First-principles data

| Crystal | Symmetry | Case | Theory | Remark | Result |
|---|---|---|---|---|---|
| a free-standing (112) film of 8 cation layers cut from tetragonal (P42/nmc) ZrO2 | - | indexed on a 3.6 × 3.6 × 5.2 Å cell, bare | r2SCAN+rVV10 | not checked against measurements; it may have no barrier to the lower form; only metastable | mean d(M–O_3c) at the surface 2.18 Å; mean net Bader charge of surface O coordinated to 3 metal atoms -1.31 e |
| the Σ3 (44-5)/(-2-27)[1-10] asymmetric tilt grain boundary in bcc Mo | - | - | DFT-r2SCAN | this method missed its lab check | grain boundary energy (γgb) 0.95 J m-2; excess volume per unit area 0.09 Å |
| clean (110) surface of RuAl | - | surface Ru atom (bonded to 6 Al and 4 Ru, and to F of the adsorbate; level with the adsorbate-free surface's top heavy atom; one of 3 alike) beside reacted SF4 (split into FS (on Ru), F (on Al) and 2 × F (on Al and Ru)), adsorbate coverage of 1.00 per nm² | RPBE ΔSCF on r2SCAN+rVV10 geometries | its lab check passed, but had no case like this; its calibration, in a metal, may not carry over; other products may be lower | Ru 3d5/2 BE (vs. EF, one-point calibration to experiment) 278.52 eV |
| gaseous chlorosilane (SiH3Cl) | - | Si atom (bonded to 3 H and Cl), isolated gas-phase molecule | PBEsol ΔSCF on r2SCAN+rVV10 geometries | - | Si 2p3/2 CEBE (vs. vacuum, calibrated to one measured line) 107.99 eV; Si 2p3/2 binding energy shift relative to Si bonded to 4 H in gas-phase SiH4 0.89 eV |
| elementary step CH3CHCH* + * → CH3CCH* + H* on Ni(111) | - | - | optB88-vdW//rev-vdW-DF2 | the same calculation in rev-vdW-DF2 missed its lab check | intrinsic activation energy of the surface step, from the adsorbed reactant 0.37 eV |
| wurtzite BeO | P63mc | P on O's site | G0W0 from r2SCAN + r2SCAN relaxation energies | the host's gap may be too narrow; not converged with the cell's size; not checked against measurements | (0/1−) charge transition level above the VBM 5.31 eV |
| an adlayer of atomic I on Al/Ni-terminated NiAl(110) | - | 0.94 nm² cell | rev-vdW-DF2 | not checked against measurements | E_form per adsorbate (mean, 7.5 nm⁻², I2(g) reference) -1.35 eV; E_form per adsorbate (mean, 8.5 nm⁻², I2(g) reference) -1.25 eV |
| α-cristobalite SiO2(101) surface with 4.9 single silanol groups per nm² | - | surface Si atom (bonded to 3 O, and to F of the adsorbate; 1.8 Å below the adsorbate-free surface's top heavy atom) beside reacted XeF2 (split into FHOXe (with OH from the slab, with no bond to the surface) and F (on Si)), adsorbate coverage of 0.61 per nm² | r2SCAN on r2SCAN+rVV10 geometries | other products may be lower | Bader effective charge of silicon in the ground state 3.24 e; Q_Bader of Si (final state, incl. core-hole charge) 3.54 e |